Computed values

crystal  system  theory  remark  segregation energy from a substitutional site in bulk Rh (negative if bound) (most stable site) [eV]
Ni solute at the fcc Rh Σ5 (001) twist grain boundary  solute coverage of one atom per 0.72 nm²  DFT-PBEsol  the same calculation in r2SCAN missed its lab check  -0.18